{"compound": "AgAuAl₂S₄", "space_group": "I4̄, tetragonal", "method": "DFT-PBEsol", "remark": "doubtful: the cell and its end members may not have kept one structure", "energy of mixing from AgAlS2 and AuAlS2 in the I-42d structure [meV/atom]": -0.622}